At the GGA-PBEsol level, Sn2SeSO10 in C2, No. 5 (at a pressure of 6 GPa) shows a computed band gap of 2.4 eV.

According to r²SCAN, NiPd2 in C2/m, No. 12 (at a pressure of 16 GPa) has a net magnetic moment of 0.5 μB per atom.

According to LDA, NiCo6Ge in P-6m2, No. 187 (under biaxial strain of +0.75% in the (0001) plane) has a density of states within about 0.2 eV of the Fermi level of 1.288 states/eV per atom, a spin polarisation near the Fermi level of -63.76 % and a largest spin moment on one atom of 1.345 μB.

According to GLLB-SC, Sc2In2Al3N7 in Cm, No. 8 has a mean electron effective mass of 0.92 electron masses.

According to HSE, MoCrGaC in P-3m1, No. 164 has a computed band gap of 0.0 eV.

According to SCAN, HfFeRhTl in F-43m, No. 216 has a computed band gap of 0.0 eV.

According to WC, B19 TiPt in Pmma has a density of states within about 0.2 eV of the Fermi level of 1.025 states/eV per atom and a mean Fermi velocity of 3.255 10⁵ m/s.

According to GGA-PBEsol, KLiTlAs in R3m, No. 160 has a hole mass (harmonic mean over directions) of 0.465 m_e.

At the PET-MAD-S 1.6 (machine-learned potential) level, NaAuS in P63/mmc, No. 194 shows a volume of 21 Å³ per atom.

According to HSE12s, CsScS2 in P63/mmc, No. 194 has a computed band gap of 2.7 eV.

At the PET-MAD-S 1.6 (machine-learned potential) level, Ca3Y3As2PS3 in Cm, No. 8 shows a formation energy of -2.1 eV per atom.

According to r²SCAN, In2Al4N3As3 in P3m1 has a formation energy of -0.4 eV per atom.

At the r²SCAN level, RuAgF6 in P-31c, No. 163 (at a pressure of 5 GPa) (remark: doubtful) shows a hole mass (harmonic mean over directions) of 1.742 m_e.

According to HSE06+D3(BJ), SnP in R-3m, No. 166 (remark: doubtful) has a computed smallest direct gap of 0.626 eV.

At the GGA-PBEsol level, Ba2Pd6GaAs in R-3m, No. 166 (uniaxially strained by -1.5% along [0001]) shows an energy relative to the unstrained cell of 1.041 meV/atom and a uniaxial stress, positive in tension of -1.048 GPa.

At the OFR2 level, GeSi2C2Sn in I-4m2 shows a density of states within about 0.2 eV of the Fermi level of 0.103 states/eV per atom.

According to HSE, AuRhGeS4 in Imma has a longest distance from Au to its first shell of neighbours of 2.453 Å.

At the N12 level, MgNbOsAl in F-43m, No. 216 shows a volume of 15 Å³ per atom.

At the r²SCAN+D3(BJ)+SOC level, C10H6Se2 in P-1, No. 2 shows a mean electron effective mass of 1.55 electron masses.

At the PET-OMat-S (machine-learned potential) level, ZrSiC2 in P63mc, No. 186 shows a volume of 14 Å³ per atom.

At the HSE level, TiCu2 in Cmcm, No. 63 (uniaxially strained by +1.5% along [001]) shows a density of states within about 0.2 eV of the Fermi level of 0.188 states/eV per atom, an energy relative to the unstrained cell of 1.916 meV/atom and a uniaxial stress, positive in tension of 3.118 GPa.

At the LDA level, a nanosheet of GeBiSbTe4 shows a computed smallest direct gap of 0.485 eV.

At the AM05 level, In3GaAl2Sb6 in C222 (remark: doubtful: the gap is so narrow that the bands may be inverted) shows a hole mass (harmonic mean over directions) of 0.046 m_e.

According to GGA-PBEsol, Re3Fe2Co3 in Pm has a density of states within about 0.4 eV of the Fermi level of 1.032 states/eV per atom and a largest spin moment on one atom of 2.383 μB.

At the GGA-PBEsol level, Co5PtCu in I4mm shows a density of states within about 0.2 eV of the Fermi level of 1.023 states/eV per atom, a spin polarisation near the Fermi level of -65.82 % and a largest spin moment on one atom of 1.722 μB.

According to r²SCAN, NbRu2CoAl2 in Pmma, No. 51 has a net magnetic moment of 0.0 μB per atom.

According to GGA-PBEsol, RbMgCrCl6 in P312, No. 149 has a volume of 28 Å³ per atom.

According to CHGNet 0.3.0 (machine-learned potential), CdCoOS in P4/nmm, No. 129 has an elastic constant C44 of 8.29 GPa, a Poisson's ratio (Hill average) of 0.355, a longitudinal speed of sound in a polycrystal of 3.426 km/s, a transverse speed of sound in a polycrystal of 1.625 km/s and an elastic Debye temperature of 210.4 K.

According to PET-MAD-S 1.6 (machine-learned potential), Sr2PdLiAs2 in P-6m2, No. 187 (uniaxially strained by -0.5% along [010]) has a volume of 24 Å³ per atom.

At the LAK level, TiWNi2Si2 in P21/m, No. 11 (at a pressure of 2.5 GPa) shows a computed band gap of 0.0 eV.

According to mBEEF, HgSnBi in I4mm, No. 107 (remark: doubtful: it relaxed to a cell whose proportions differ from the given one's by over 8%) has a volume of 27 Å³ per atom.

At the SOGGA11 level, CH4N2Se in P4/nmm, No. 129 (at a pressure of 0.5 GPa) shows a hole mass (harmonic mean over directions) of 2.329 m_e.